Calculated properties

Formula	System	Theory	Remark	Preferred charge state for a Fermi level at the valence band top of amorphous InGaZnO$_4$ [e]	Most stable charge state when E$_F$ lies at the CBM of a-InGaZnO$_4$ [e]
O vacancy with 2 added H atoms near the amorphous SiO$_2$/amorphous InGaZnO$_4$ interface	depth in a-InGaZnO$_4$ = 3.1 Å, relative to interface 2	TASK	one site in one model; shallow levels aren't counted; the passivant doesn't stay bonded at the defect	4	2
Mg replacing Ga near the interface of an amorphous HfO$_2$ layer on amorphous InGaZnO$_4$	depth in a-InGaZnO$_4$ = 3.1 Å, relative to interface 1	r2SCAN	one site in one model; shallow levels aren't counted; includes a wider rearrangement of the stack	1	-1